Simulation summary

formula  symmetry  theory  G [GPa]  tensile modulus [GPa]
SnNi2Ge  Pmmn  DFT (r2SCAN)  39  107
Ga2Cu9Pt4Ir  P4/mmm  r2SCAN+rVV10  58  158
ZrPa3N4  Cmmm  DFT (r2SCAN)  117  301
AlMgAgS3  C222_1  r2SCAN+rVV10  18  49
Ga3Fe4Ag5Se12  C2  DFT (r2SCAN)  16  44
Cd2PCl  Pna2_1  r2SCAN+rVV10  9  24
PdMg2O4  P4_122  r2SCAN+rVV10  65  171
VLa3O7  Pnma  DFT (r2SCAN)  46  119
Re7Zr2N14  C222_1  DFT (PBEsol)  136  339
HfPb2S4  Pbam  r2SCAN+rVV10  21  55
tin tungstate  Pnna  DFT (r2SCAN)  44  111
AlNa3Te3  Cmce  r2SCAN+rVV10  7  19